Simulation summary

According to PBEsol, MgCdBe2Se4 in P3m1 has an E$_{f}$ of -0.74 eV atom⁻¹. According to B1WC, Ca$_{4}$BiSe$_{2}$Cl in #139 has a computed energy gap of 1.94 eV. According to r2SCAN, RhPdIn$_{2}$ in #123 (initialized in form 1 of P4/mmm) has a near-Fermi-level density of states (DOS, window half-width ≈ 0.4 eV) of 0.418 states/eV per atom. According to PBEsol+DMFT, Sr$_{3}$Ta$_{2}$TiO$_{9}$ in #164 (uniaxial [11$\bar{2}$0] strain of -0.8%) has a largest persistent d-electron local moment in the paramagnet of 0.257 Bohr magnetons, an instantaneous d-shell moment (maximum over sites) of 1.344 Bohr magnetons and an effective mass enhancement of 1.224.